First-principles data

formula, system, method, remark, result
"slab model of the tetragonal ZrO2 (110) surface (P42/nmc, free-standing, 6 cation layers)", "Miller indices referred to a 3.6 × 3.6 × 5.2 Å cell, under +3% biaxial strain, clean surfaces, symmetry-constrained", r2SCAN+rVV10, this method missed its lab check; keeps its phase only while its symmetry is held, "percentage change from bulk in the separation of cation layers 1 and 2 (labelled from the surface inwards, mean of upper and lower faces) 2.0 %; percentage change from bulk in the separation of cation layers 2 and 3 (labelled from the surface inwards, mean of upper and lower faces) 1.1 %; percentage change from bulk in the separation of cation layers 3 and 4 (labelled from the surface inwards, mean of upper and lower faces) 0.8 %"
unsupported 6-cation-layer (001) slab cleaved from ferroelectric o-HfO2 (Pca21), "polar axis along c, under -3% biaxial strain, clean surfaces labeled by the as-cut polarization", r2SCAN+rVV10, "this method missed its lab check; the film left that phase as it relaxed, and what it became depends on the search", "cation interlayer relaxation Δd_1,2 vs. bulk (counted from the P+ surface) 3.8 %; cation interlayer relaxation Δd_2,3 vs. bulk (counted from the P+ surface) 2.5 %; cation interlayer relaxation Δd_3,4 vs. bulk (counted from the P+ surface) 2.3 %; cation interlayer relaxation Δd_4,5 vs. bulk (counted from the P+ surface) 3.0 %; cation interlayer relaxation Δd_5,6 vs. bulk (counted from the P+ surface) 4.1 %"
freestanding anatase (I41/amd) TiO2 (001) slab with 6 cation layers, "2×2 lateral supercell (A = 57 Å²), top and bottom surfaces each carrying 1 NH3", r2SCAN+rVV10, not checked against measurements, "percentage change from bulk in the separation of cation layers 1 and 2 (labelled from the surface inwards, mean of upper and lower faces) -0.5 %; percentage change from bulk in the separation of cation layers 2 and 3 (labelled from the surface inwards, mean of upper and lower faces) 0.1 %; percentage change from bulk in the separation of cation layers 3 and 4 (labelled from the surface inwards, mean of upper and lower faces) 0.1 %"
"slab model of the tetragonal Hf0.5Zr0.5O2 (001) surface (P42/nmc, free-standing, 6 cation layers)", "indexing cell: 3.6 × 3.6 × 5.2 Å, cation order: alternating Hf/Zr planes, NH3 coverage: 2 per 26 Å² cell on each face", r2SCAN+rVV10, not checked against measurements; it may have no barrier to the lower form; only metastable, "percentage change from bulk in the separation of cation layers 1 and 2 (labelled from the surface inwards, mean of upper and lower faces) 0.6 %; percentage change from bulk in the separation of cation layers 2 and 3 (labelled from the surface inwards, mean of upper and lower faces) 0.7 %; percentage change from bulk in the separation of cation layers 3 and 4 (labelled from the surface inwards, mean of upper and lower faces) 0.5 %"
free-standing (0001) film of 8 cation layers cut from layered hexagonal (P63/mmc) GaN, "indexed with a = 3.3 Å, b = 3.3 Å, c = 4.7 Å, no adsorbates", r2SCAN+rVV10, this method missed its lab check, "percentage change from bulk in the separation of cation layers 1 and 2 (labelled from the surface inwards, mean of upper and lower faces) -4.1 %; percentage change from bulk in the separation of cation layers 2 and 3 (labelled from the surface inwards, mean of upper and lower faces) 0.9 %; percentage change from bulk in the separation of cation layers 3 and 4 (labelled from the surface inwards, mean of upper and lower faces) -0.3 %; percentage change from bulk in the separation of cation layers 4 and 5 (labelled from the surface inwards, mean of upper and lower faces) 0.2 %"
"freestanding (-201)-oriented film of θ-phase Al2O3 (C2/m, 10 cation layers thick)", "indexed with a = 11.8 Å, b = 2.9 Å, c = 5.6 Å, no adsorbates", r2SCAN+rVV10, this method missed its lab check, "percentage change from bulk in the separation of cation layers 1 and 2 (labelled from the surface inwards, mean of upper and lower faces) -9.0 %; percentage change from bulk in the separation of cation layers 2 and 3 (labelled from the surface inwards, mean of upper and lower faces) 0.6 %; percentage change from bulk in the separation of cation layers 3 and 4 (labelled from the surface inwards, mean of upper and lower faces) -1.2 %; percentage change from bulk in the separation of cation layers 4 and 5 (labelled from the surface inwards, mean of upper and lower faces) 0.1 %; percentage change from bulk in the separation of cation layers 5 and 6 (labelled from the surface inwards, mean of upper and lower faces) 0.0 %"
"substrate-free SnO2 film (tetragonal rutile, P42/mnm) with (101) orientation and 6 layers of cations", NH3 uptake: 1 per 27 Å² per face, r2SCAN+rVV10, not checked against measurements, "percentage change from bulk in the separation of cation layers 1 and 2 (labelled from the surface inwards, mean of upper and lower faces) -1.5 %; percentage change from bulk in the separation of cation layers 2 and 3 (labelled from the surface inwards, mean of upper and lower faces) 0.5 %; percentage change from bulk in the separation of cation layers 3 and 4 (labelled from the surface inwards, mean of upper and lower faces) -0.2 %"